| Compound | Space group | Functional | Pressure derivative of the highest zone-centre vibrational frequency [cm⁻¹ per GPa] | Mode Grüneisen parameter of the highest-frequency zone-center phonon | dω/dP of the highest Raman-active mode [cm⁻¹ per GPa] | Lowest Grüneisen coefficient of Brillouin-zone-centre vibrations with frequencies exceeding 50 cm⁻¹ | Bulk modulus from hydrostatic compression [GPa] | ω_max(Γ) without LO-TO splitting [cm-1] |
|---|---|---|---|---|---|---|---|---|
| V2GeN | P6_3/mmc, No. 194 | r2SCAN | 3.94 | 1.04 | 3.10 | 0.92 | 167 | 630 |